Ga5AlN6 [Cm], neutral Ga vacancy (site 4 of 5), 36-atom cell by PBEsol → mean outward shift of the defect site's first shell of neighbours 0.187 Å, largest shift of a host atom 0.200 Å
zinc-blende SiGe, neutral vacancy on the Si sublattice (VSi), periodic cell with 32 atoms by PBE → mean outward shift of the defect site's first shell of neighbours -0.119 Å, largest shift of a host atom 0.119 Å
fergusonite NbYO$_{4}$ [C2/c, no. 15], neutral Y antisite on the Nb site (YNb), periodic cell with 24 atoms by r2SCAN → mean outward shift of the defect site's first shell of neighbours 0.284 Å, largest shift of a host atom 0.353 Å
BiCl [C2/m, no. 12], neutral vacancy on the Bi sublattice (VBi) (5-fold site), periodic cell with 24 atoms by r2SCAN+D3(BJ) → mean outward shift of the defect site's first shell of neighbours 0.001 Å, largest shift of a host atom 0.846 Å
CdAl$_{2}$ [I4/mmm, no. 139], neutral vacancy on the Cd sublattice (VCd), periodic cell with 27 atoms by PBE → mean outward shift of the defect site's first shell of neighbours -0.073 Å, largest shift of a host atom 0.271 Å
CrTiC$_{2}$ [R$\bar{3}$m, no. 166], neutral Ti antisite on the Cr site (TiCr), periodic cell with 28 atoms by PBEsol → mean outward shift of the defect site's first shell of neighbours 0.041 Å, largest shift of a host atom 0.042 Å
MgSiO$_{3}$ [R32, no. 155], neutral Mg antisite on the Si site (MgSi), periodic cell with 40 atoms by PBE → mean outward shift of the defect site's first shell of neighbours 0.187 Å, largest shift of a host atom 0.236 Å
Al7As4Sb3 [R3m], neutral As-on-Sb antisite (site 3 of 3), 42-atom cell by PBEsol → mean outward shift of the defect site's first shell of neighbours -0.150 Å, largest shift of a host atom 0.155 Å